According to r2SCAN, SrPbTi2O6 [I4mm] (on the lattice of BaSrTi2O6) (remark: doubtful) has a hole mass (harmonic mean over directions) of 1.087 m_e. According to PBEsol, ScNbO4 (scandium niobate) [P-4m2, No. 115] has a hole mass (harmonic mean over directions) of 1.259 m_e. According to PBEsol, ordered Si2.75Ge0.25N4 [P1, No. 1] (remark: doubtful) has a hole mass (harmonic mean over directions) of 1.383 m_e. At the PBE level, PbGeSi2O8 [Pm, No. 6] (remark: doubtful) shows a hole mass (harmonic mean over directions) of 4.746 m_e. According to rev-vdW-DF2, ScGe2SbTe5 [P3m1, No. 156] has a hole mass (harmonic mean over directions) of 0.127 m_e. According to PBE, SiSbAsO7 [P63, No. 173] (under 10 GPa pressure) has a hole mass (harmonic mean over directions) of 1.627 m_e. According to PBEsol, a two-dimensional (2D) nanosheet of ordered AlTe0.5Se0.5 has a hole mass (harmonic mean over directions) of 0.222 m_e and a mean in-plane Young's modulus of the sheet of 62.38 N/m. According to PBEsol, Y2ScAlO6 [Fm-3m, No. 225] has a hole mass (harmonic mean over directions) of 0.819 m_e.